GeSnSSe in R3m, -1% biaxial strain in the (0001) plane by DFT-HSE06 (remark: doubtful: the step to a band edge, which was taken from another method's bands, may not hold here) → calculated band gap 0.23 eV
AgCo7O8 in R-3m by PBE+U → largest on-site spin moment 2.655 μB